Simulation summary

* HP2-SiS2 (P21/c): r²SCAN √⟨u²⟩ per Cartesian component for Si at 0 K 0.051 angstrom, √⟨u²⟩ per Cartesian component for S at 0 K 0.057 angstrom
* K5Te3 (I4/m): r2SCAN+rVV10 vibrational Helmholtz energy A_vib at 50 K 15 meV atom⁻¹, vibrational Helmholtz energy A_vib at 100 K 7 meV atom⁻¹, vibrational Helmholtz energy A_vib at 200 K -25 meV atom⁻¹, vibrational Helmholtz energy A_vib at 298 K -68 meV atom⁻¹, vibrational Helmholtz energy A_vib at 600 K -247 meV atom⁻¹, vibrational Helmholtz energy A_vib at 1000 K -544 meV atom⁻¹
* Ca2B2O5 (P21/c): r²SCAN high-frequency dielectric constant 2.80, ε_0 − ε_∞ 4.83, optical index n 1.67, double refraction 0.096, reflectivity below the band gap 0.063, electronic dipole polarizability 9.54 Å³ per formula unit
* Ag3SI (R3): r²SCAN stiffness matrix element C11 68.6 GPa, stiffness matrix element C12 43.6 GPa, stiffness matrix element C13 36.6 GPa, stiffness matrix element C33 58.9 GPa, stiffness matrix element C44 8.5 GPa, stiffness matrix element C14 0.6 GPa